Calculations on the (100) surface of RuIrO4 (space group Cmmm) (ending in O over RuIrO2) with DFT-r2SCAN yield a γ_surf of 1.64 J/m².
Calculations on the (010) face of NaBr·2H₂O (space group P2₁/c, no. 14) (outermost layer H, subsurface O) with r2SCAN+rVV10 yield a mean in-plane tensile surface stress of 0.0 N/m.
Calculations on aluminum on the silicon site in 6H-SiC (2a (0, 0, 0)) with DFT-HSE06 (remark: further charges may be stable) yield a (0/1−) CTL above the VBM of 0.43 eV and a (0/1−) CTL below the CBM of 2.49 eV. In experiments on SiC (6H, P63mc), the defect level above the valence band is 239 meV (for Al, shallow acceptor) and the defect level above the valence band is 240 meV (for Al, acceptor, Si site).
Calculations on a neutral missing silicon atom in SrMgSi (space group Pnma, no. 62) (in the silicon-rich limit) with DFT-r2SCAN yield a formation energy of 2.53 eV.
With r2SCAN with HSE06 band edges, we obtain for a missing fluorine atom in CaInF₅ (space group C2/c, no. 15) (8f position, fractional coordinates 0.24, 0.03, 0.63, synthesis conditions most favouring the defect) (remark: further charges may be stable) an energy of defect formation with the Fermi level at the gap centre of -0.32 eV.
Calculations on a randomly mixed alloy of Pt₀.₀₅Mo₀.₉₅S₂ (space group R3m, no. 160) with DFT-HSE06 yield a computed bandgap of 0.88 eV.
With DFT-r2SCAN, we obtain for a pair made of germanium at a substitutional site and germanium at a substitutional site in C (space group Fd3̄m, no. 227) a (1+/0) CTL above the VBM of 0.18 eV.
Calculations on chlorine on the oxygen site in Bi₃B₅O₁₂ (space group Pnma, no. 62) (Wyckoff 4c, x = 0.34, y = 0.25, z = 0.15, in the chemical potential limit that most favors the defect) with r2SCAN+rVV10 with HSE06 band edges yield an energy of defect formation with the Fermi level at the gap centre of 1.46 eV.
With DFT-r2SCAN, we obtain for a random alloy of SrZr0.125Sn0.875O3 (space group I4/mcm) (remark: The cell didn't keep the structure that is given, since the atoms of one kind of site moved 0.38 Å together and its atoms lie 0.29 Å (rms) from their sites, so its values are those of a distorted form) an average volume per atom of 13.3 Å³/atom.
Calculations on interstitial Cs in CsAgO (space group I4/mmm) with r2SCAN+rVV10 with HSE06 band edges yield a (1+/0) CTL above the VBM of 2.62 eV and a (1+/0) CTL below the CBM of 0.12 eV.
With DFT-HSE06, we obtain for a pair made of yttrium on the hafnium site and calcium on the hafnium site in monoclinic HfO₂ (space group P2₁/c, no. 14) (remark: the host may rearrange around Ca_Hf–Y_Hf(-1)) a metastable (1−/2−) CTL above the VBM of 2.08 eV and a metastable (1−/2−) CTL below the CBM of 3.60 eV.
Calculations on a missing oxygen atom in RbBiCr₄O₁₄ (space group P2₁/c, no. 14) (Wyckoff 4e, x = 0.13, y = 0.22, z = 0.87, equilibrated with the competing phases the compound would decompose into) with r2SCAN with HSE06 band edges (remark: further charges may be stable) yield a defect formation energy of the +2 charge state for E_F at the valence band edge of -2.48 eV and a defect formation energy of the +1 charge state for E_F at the valence band edge of -0.76 eV.
With DFT-r2SCAN, we obtain for a pair made of a missing magnesium atom and boron on the magnesium site in MgO (space group Fm3̄m, no. 225) (remark: at or just beyond a band edge in HSE06) a (1−/3−) CTL above the VBM of 5.99 eV.
Calculations on fluorine on the sulfur site in CdGaSbS (space group R3m, no. 160) (growth conditions most conducive to defect formation) with r2SCAN+rVV10 with HSE06 band edges yield a defect formation energy of the +1 charge state for E_F at the valence band edge of 0.89 eV and a defect formation energy of the -1 charge state for E_F at the valence band edge of 1.87 eV.
Calculations on the (110) face of Ta₄WMn (space group P4/mmm, no. 123) (outermost layer Ta₄WMn, subsurface Ta₄WMn) with DFT-r2SCAN yield a WF of 4.68 eV.
Calculations on a neutral missing manganese atom in TaMn₂B₄ (space group Immm, no. 71) (in the manganese-rich limit) with DFT-r2SCAN yield a formation energy of 2.64 eV.
Calculations on the (0001) face of Mn₂TiO₆ (space group P3̄1m, no. 162) (outermost layer half a layer of Ti, subsurface 3 O, from the bulk band edges) with r2SCAN+U yield an electron affinity (EA) of 6.75 eV.
Calculations on a missing oxygen atom in SrZnO₂ (space group Pnma, no. 62) (multiplicity 4, Wyckoff letter c, fractional position 0.05, 0.25, 0.74) with DD-RSH-CAM (remark: further charges may be stable) yield a (2+/1+) CTL above the VBM of 3.29 eV, a (2+/1+) CTL below the CBM of 2.03 eV, a (1+/0) CTL above the VBM of 3.67 eV and a (1+/0) CTL below the CBM of 1.64 eV.
With DFT-HSE06, we obtain for nitrogen on the phosphorus site in ZB InP a total magnetic moment in charge state 0 of 0 μB.
With DFT-r2SCAN, we obtain for the (100) face of KAgF₄ (space group I4/mcm, no. 140) (outermost layer 2 F, subsurface KAg) an outward displacement of the outermost F atoms relative to the slab centre of -0.10 Å.
Calculations on Cu vacancy in KCuS (space group Pnma) (in the growth that favours it most) with r2SCAN+rVV10 with HSE06 band edges yield a defect formation energy of the +1 charge state for E_F at the valence band edge of 0.84 eV, a defect formation energy of the 0 charge state for E_F at the valence band edge of 1.42 eV and a defect formation energy of the -1 charge state for E_F at the valence band edge of 2.41 eV.
With r2SCAN+rVV10 with HSE06 band edges, we obtain for AgGaP₂Se₆ (space group P3̄1c, no. 163) a p-type pinning level above the valence band edge of -0.10 eV and an n-type doping limit (E_CBM − E_F) of 0.32 eV.
Calculations on sulfur on the oxygen site in WO(P₂O₇) (space group C2/m, no. 12) (4i, frac. coords. 0.01 0 0.76, growth conditions minimizing the defect's E_form) with r2SCAN+rVV10 with HSE06 band edges (remark: further charges may be stable) yield a defect formation energy of the +2 charge state for E_F at the valence band edge of -1.42 eV and a defect formation energy of the 0 charge state for E_F at the valence band edge of 0.55 eV.
With DFT-HSE06, we obtain for the (111̄) face of Cs₃PuO₄(OH)₂·3H₂O (space group C2/c, no. 15) (outermost layer H, subsurface 2 Cs, from the bulk band edges) an electron affinity (EA) of 1.96 eV.